Computed values

MACE-MPA-0 (machine-learned potential) run on B1 zirconium mononitride, C at the N position, 1 in 16 finished: ΔE_sub = 1.2 eV
PBE+D3(BJ) run on MoSSe (Cm), I at the S position (site 4 of 4), 1 in 8 finished: ΔE_sub = 1.8 eV
PBEsol run on Ga3AlN3P (P3m1), S at the N position (next to 1 Al and 3 Ga), 1 in 12 finished: ΔE_sub = 1.8 eV
PET-OMat-S (machine-learned potential) run on InGa3Al2N6 (P3m1), Cd at the Al position (site 2 of 2), 1 in 6 finished: ΔE_sub = 4.5 eV
PBEsol run on Li9Al4 (P-1), Hg at the Al position (site 1 of 2), 1 in 8 finished: ΔE_sub = -0.6 eV
PBE run on Al3InGa2N6 (P1), Mn at the Al position (site 2 of 3), 1 in 9 finished: ΔE_sub = 3.4 eV
PET-OMat-S (machine-learned potential) run on Zn3S2Se (Cm), Cl at the Se position (site 2 of 2), 1 in 6 finished: ΔE_sub = 0.3 eV
PET-OMAD-S (machine-learned potential) run on ordered Si0.5Ge0.5 (I-4m2), S at the Ge position (next to 2 Ge and 2 Si), under -0.8% of biaxial strain in the (001) plane, 1 in 15 finished: ΔE_sub = 1.1 eV
LDA run on In2Ga3AlSb6 (P3m1), S at the Sb position (site 6 of 6), 1 in 18 (remark: doubtful: it includes the strain energy of another functional's geometry) finished: ΔE_sub = -0.3 eV
rev-vdW-DF2 run on HgTe (F-43m), Sb substituting for Te, 1 in 16 finished: ΔE_sub = 0.9 eV
RPBE run on tetragonal strontium hafnate, Ba at the Sr position, 1 in 8 (remark: doubtful: it includes the strain energy of another functional's geometry) finished: ΔE_sub = 0.1 eV
r²SCAN run on TiSn3S8 (R-3m), Te at the S position (next to 2 Sn and 1 Ti), 1 in 16 finished: ΔE_sub = 0.8 eV
PBE run on sodium hydrogen fluoride (R-3m), Li at the Na position, 1 in 8 finished: ΔE_sub = -0.1 eV
PET-OMAD-S (machine-learned potential) run on ordered AlAs0.5Sb0.5 (R3m), P at the Sb position, 1 in 7 finished: ΔE_sub = -1.0 eV
PBE run on In2CO (P3m1), H at the O position, 1 in 9 finished: ΔE_sub = 3.7 eV
r²SCAN run on boron phosphide (I-4m2), Be at the B position, under +1.5% of biaxial strain in the (001) plane, 1 in 16 (remark: doubtful) finished: ΔE_sub = 1.1 eV
LDA run on In2GaAlO6 (P-6m2), Sn substituting for Al, 1 in 4 (remark: doubtful: it includes the strain energy of another functional's geometry) finished: ΔE_sub = 5.2 eV
PBE run on VSiC2 (P3m1), B at the Si position (site 2 of 2), 1 in 8 finished: ΔE_sub = 1.8 eV
PET-OMat-S (machine-learned potential) run on TaNb2P3 (P-6m2), Hf at the Nb position, 1 in 8 finished: ΔE_sub = -0.4 eV
PBEsol run on ZrTi2N3 (P-3m1), Nb at the Zr position, 1 in 4 finished: ΔE_sub = 1.2 eV
LDA run on LiPSe2 (Cc), As at the Se position (2-fold site), under +2.4% of biaxial strain in the (100) plane (on the ordered crystal's own axes), 1 in 16 (remark: doubtful: it includes the strain energy of another functional's geometry) finished: ΔE_sub = 1.3 eV
PBE run on CaF2-type nickel disilicide, Cu at the Ni position, 1 in 8 finished: ΔE_sub = 1.7 eV
MACE-MPA-0+D3(BJ) (machine-learned potential) run on anatase hafnium dioxide, Nb at the Hf position, under -0.5% of biaxial strain in the (001) plane, 1 in 10 finished: ΔE_sub = 3.4 eV
PBEsol run on TaNb2C3 (P-3m1), Mo substituting for Nb, 1 in 8 finished: ΔE_sub = 1.5 eV